{"formula": "amorphous InGaZnO4 with a low mass density of 4.75 g cm⁻³", "case": "Ga atom (neighbours O at 1.82, 1.82, 1.84 and 1.85 Å; nearest metal In at 2.79 Å), sample 2, generated by quenching, no defect introduced", "xc": "r2SCAN ΔSCF", "remark": "not checked against measurements; a learned potential made the glass", "Ga 2p core-level binding energy shift relative to the Ga average in the defect-free film [eV]": -0.52}
{"formula": "amorphous Ga2O3", "case": "Ga atom (neighbours O at 1.87, 1.91, 1.91 and 2.01 Å; H at 1.72 Å; nearest metal Ga at 2.86 Å; 1.72 Å from the defect) at an O vacancy holding one H (charge -1; as H on metal; the missing O was bonded to 3 Ga; nearest metals Ga at 1.8 Å, Ga at 1.9 Å, Ga at 2.4 Å, Ga at 3.3 Å and Ga at 3.6 Å)", "xc": "HSE06 ΔSCF on r2SCAN geometries", "remark": "not checked against measurements; a learned potential made the glass; metals trap two of the electrons, and in HSE06 such forms are almost never as stable as charge +1; without the cell's charged background, about 0.2 eV higher per unit of positive charge", "Ga 2p core-level binding energy shift relative to the Ga average in the defect-free film [eV]": 0.43}